{"compound": "amorphous In-Ga-O with In:Ga = 3:1", "system": "O atom (bonded to 3 In; 3.59 Å from the defect) at an O vacancy holding two H (charge +2; as one H on metal and a hydroxyl; the missing O was bonded to 1 In and 2 Ga; nearest metals In at 1.8 Å, Ga at 1.8 Å, Ga at 2.7 Å, Ga at 2.9 Å and Ga at 3.5 Å)", "method": "HSE06 on r2SCAN geometries", "remark": "such values missed their lab check; a learned potential made the glass", "¹⁷O quadrupolar coupling constant C_Q [MHz]": 2.83}
{"compound": "a-InGaZnO (In:Ga:Zn = 3:1:2)", "system": "O atom (bonded to 2 In and 2 Zn; to 2 In and 1 Zn without the defect; 2.59 Å from the defect) at interstitial H (charge -1; as H on metal; nearest metals Zn at 1.7 Å, In at 1.9 Å, In at 2.8 Å, Zn at 3.0 Å and Zn at 3.2 Å)", "method": "LAK on r2SCAN geometries", "remark": "such values missed their lab check; a learned potential made the glass; usually not the lowest form at this charge; includes a lasting rearrangement of the glass", "¹⁷O quadrupolar coupling constant C_Q [MHz]": 2.55}
{"compound": "amorphous InGaZnO4 of low density (4.75 g/cm³)", "system": "O atom (bonded to 2 In and 2 Zn at 2.10 to 2.37 Å), defect-free, quenched sample 2", "method": "HSE06 on r2SCAN geometries", "remark": "such values missed their lab check; a learned potential made the glass", "¹⁷O quadrupolar coupling constant C_Q [MHz]": -2.15}
{"compound": "a-InGaZnO (In:Ga:Zn = 5:1:3)", "system": "O atom (bonded to 3 In and 1 Ga; 3.04 Å from the defect) at interstitial H (charge -1; as a hydroxyl; nearest metals Zn at 2.4 Å, In at 2.6 Å, In at 2.7 Å, In at 2.7 Å and In at 2.8 Å)", "method": "HSE06 on r2SCAN geometries", "remark": "such values missed their lab check; a learned potential made the glass; it may ionize in a larger cell; metals trap two of the electrons, and in HSE06 such forms are almost never as stable as charge +1; the sign means little, as η is near 1", "¹⁷O quadrupolar coupling constant C_Q [MHz]": 1.68}
{"compound": "amorphous In-Ga-Zn oxide (In:Ga:Zn = 4:2:3)", "system": "O atom (bonded to 3 In and 1 Zn; 2.71 Å from the defect) at interstitial H (charge -1; as a hydroxyl; nearest metals Zn at 2.5 Å, In at 2.5 Å, In at 2.5 Å, In at 2.7 Å and Zn at 2.9 Å)", "method": "r²SCAN", "remark": "such values missed their lab check; a learned potential made the glass; it may ionize in a larger cell; metals trap two of the electrons, and in HSE06 such forms are almost never as stable as charge +1", "¹⁷O quadrupolar coupling constant C_Q [MHz]": 2.22, "EFG tensor asymmetry": 0.15}
{"compound": "a-InGaZnO (In:Ga:Zn = 1:1:2)", "system": "O atom (bonded to 3 In and 1 Zn at 1.97 to 2.33 Å), quenched, defect-free, sample ID 4", "method": "LAK on r2SCAN geometries", "remark": "such values missed their lab check; a learned potential made the glass", "¹⁷O quadrupolar coupling constant C_Q [MHz]": 1.78}
{"compound": "a-InGaZnO (In:Ga:Zn = 1:2:1)", "system": "O atom (bonded to 3 In; to 4 In without the defect; 3.28 Å from the defect) at an O vacancy holding one H (charge -1; as H on metal; the missing O was bonded to 3 In and 1 Ga; nearest metals Ga at 2.3 Å, In at 2.3 Å, In at 2.4 Å, In at 2.5 Å and Zn at 3.1 Å)", "method": "LAK on r2SCAN geometries", "remark": "such values missed their lab check; a learned potential made the glass; it may ionize in a larger cell; metals trap two of the electrons, and in HSE06 such forms are almost never as stable as charge +1; includes a lasting rearrangement of the glass", "¹⁷O quadrupolar coupling constant C_Q [MHz]": 2.18}
{"compound": "a-InGaZnO (In:Ga:Zn = 1:1:4)", "system": "O atom (bonded to 3 In and 1 Zn; 3.89 Å from the defect) at interstitial H (charge +1; as a hydroxyl; nearest metals Zn at 2.5 Å, Zn at 2.5 Å, In at 2.6 Å, Zn at 2.7 Å and In at 2.7 Å)", "method": "r²SCAN", "remark": "such values missed their lab check; a learned potential made the glass; includes a lasting rearrangement of the glass", "¹⁷O quadrupolar coupling constant C_Q [MHz]": -2.37, "EFG tensor asymmetry": 0.46}
{"compound": "amorphous Ga-Zn-O with Ga:Zn = 1:2", "system": "O atom (bonded to 2 Ga and 1 Zn at 1.82 to 1.92 Å), quenched, defect-free, sample ID 2", "method": "r²SCAN", "remark": "such values missed their lab check; a learned potential made the glass", "¹⁷O quadrupolar coupling constant C_Q [MHz]": 5.37, "EFG tensor asymmetry": 0.03}
{"compound": "a-InGaZnO (In:Ga:Zn = 5:1:6)", "system": "O atom (neighbours Ga at 1.86 Å (which has 4 O), Zn at 1.99 Å (4 O), Zn at 2.00 Å (5 O), In at 2.42 Å (6 O); 2.08 Å from the defect) at an O vacancy (charge +2; the missing O was bonded to 2 In and 2 Zn; nearest metals Zn at 2.3 Å, In at 2.4 Å, Zn at 2.5 Å, In at 2.6 Å and Zn at 3.0 Å)", "method": "HSE06 on r2SCAN geometries", "remark": "such values missed their lab check; a learned potential made the glass; the sign means little, as η is near 1", "¹⁷O quadrupolar coupling constant C_Q [MHz]": -1.14, "EFG tensor asymmetry": 0.50}
{"compound": "a-InGaZnO (In:Ga:Zn = 4:1:1)", "system": "O atom (bonded to 4 In at 2.11 to 2.63 Å), quenched, defect-free, sample ID 4", "method": "LAK on r2SCAN geometries", "remark": "such values missed their lab check; a learned potential made the glass", "¹⁷O quadrupolar coupling constant C_Q [MHz]": -3.14}
{"compound": "amorphous In-Zn-O with In:Zn = 5:1", "system": "O atom (bonded to 4 In; 3.99 Å from the defect) at an O vacancy holding one H (charge +1; as H on metal; the missing O was bonded to 4 In; nearest metals In at 2.2 Å, In at 2.3 Å, In at 2.5 Å, In at 2.7 Å and Zn at 2.9 Å)", "method": "HSE06 on r2SCAN geometries", "remark": "such values missed their lab check; a learned potential made the glass", "¹⁷O quadrupolar coupling constant C_Q [MHz]": 1.58}
{"compound": "In₂O₃ in the amorphous phase", "system": "O atom (bonded to 4 In at 2.08 to 2.54 Å), quenched, defect-free, sample ID 2", "method": "HSE06 on r2SCAN geometries", "remark": "such values missed their lab check; a learned potential made the glass", "¹⁷O quadrupolar coupling constant C_Q [MHz]": -2.74}
{"compound": "amorphous In-Zn-O with In:Zn = 2:1", "system": "O atom (bonded to 3 In and 1 Zn; 2.87 Å from the defect) at interstitial H (charge -1; as a hydroxyl; nearest metals In at 2.5 Å, Zn at 2.6 Å, In at 2.7 Å, In at 2.9 Å and In at 2.9 Å)", "method": "r²SCAN", "remark": "such values missed their lab check; a learned potential made the glass; it may ionize in a larger cell; metals trap two of the electrons, and in HSE06 such forms are almost never as stable as charge +1; includes a lasting rearrangement of the glass; the sign means little, as η is near 1", "¹⁷O quadrupolar coupling constant C_Q [MHz]": 1.98, "EFG tensor asymmetry": 0.99}
{"compound": "amorphous In-Ga-Zn oxide (In:Ga:Zn = 1:3:2)", "system": "O atom (bonded to 1 In, 2 Ga and 1 Zn; 3.02 Å from the defect) at an O vacancy (charge +2; the missing O was bonded to 1 In and 2 Ga; nearest metals Ga at 2.2 Å, In at 2.6 Å, Ga at 3.0 Å, Zn at 3.4 Å and In at 3.5 Å)", "method": "LAK on r2SCAN geometries", "remark": "such values missed their lab check; a learned potential made the glass; includes a lasting rearrangement of the glass", "¹⁷O quadrupolar coupling constant C_Q [MHz]": -2.62}
{"compound": "amorphous Ga-Zn-O with Ga:Zn = 1:5", "system": "O atom (bonded to 1 Ga and 3 Zn; 3.29 Å from the defect) at interstitial H (charge -1; as a hydroxyl; nearest metals Zn at 2.4 Å, Zn at 2.4 Å, Zn at 2.4 Å, Ga at 2.9 Å and Zn at 2.9 Å)", "method": "HSE06 on r2SCAN geometries", "remark": "such values missed their lab check; a learned potential made the glass; metals trap two of the electrons, and in HSE06 such forms are almost never as stable as charge +1", "¹⁷O quadrupolar coupling constant C_Q [MHz]": -2.05}
{"compound": "a-InGaZnO (In:Ga:Zn = 2:1:2)", "system": "O atom (neighbours Ga at 1.83 Å (which has 4 O), Ga at 1.95 Å (5 O), In at 2.21 Å (6 O); 3.92 Å from the defect) at an O vacancy (charge 0; the missing O was bonded to 2 In, 1 Ga and 1 Zn; nearest metals Zn at 1.5 Å, In at 1.9 Å, Ga at 2.5 Å, In at 2.6 Å and Zn at 3.1 Å)", "method": "LAK on r2SCAN geometries", "remark": "such values missed their lab check; a learned potential made the glass; the sign means little, as η is near 1", "¹⁷O quadrupolar coupling constant C_Q [MHz]": 4.00, "EFG tensor asymmetry": 0.98}
{"compound": "a-InGaZnO (In:Ga:Zn = 2:1:1)", "system": "O atom (bonded to 2 In, 1 Ga and 1 Zn; 3.24 Å from the defect) at interstitial H (charge +1; as a hydroxyl; nearest metals Zn at 2.6 Å, In at 2.6 Å, In at 2.6 Å, Zn at 3.0 Å and Ga at 3.0 Å)", "method": "r²SCAN", "remark": "such values missed their lab check; a learned potential made the glass", "¹⁷O quadrupolar coupling constant C_Q [MHz]": -3.84, "EFG tensor asymmetry": 0.35}
{"compound": "amorphous In-Zn-O with In:Zn = 1:5", "system": "O atom (bonded to 4 Zn; 2.92 Å from the defect) at an O vacancy holding one H (charge -1; as H on metal; the missing O was bonded to 4 Zn; nearest metals Zn at 1.8 Å, Zn at 1.9 Å, Zn at 2.2 Å, Zn at 2.8 Å and Zn at 3.4 Å)", "method": "r²SCAN", "remark": "such values missed their lab check; a learned potential made the glass; it may ionize in a larger cell; metals trap two of the electrons, and in HSE06 such forms are almost never as stable as charge +1", "¹⁷O quadrupolar coupling constant C_Q [MHz]": -2.47, "EFG tensor asymmetry": 0.58}